alpha-Ga4GeO8, neutral Ga-site vacancy (6-fold site), 26-atom cell / PBE / net μ_spin per cell 3 Bohr magnetons / maximum atom-resolved spin moment 0.564 Bohr magnetons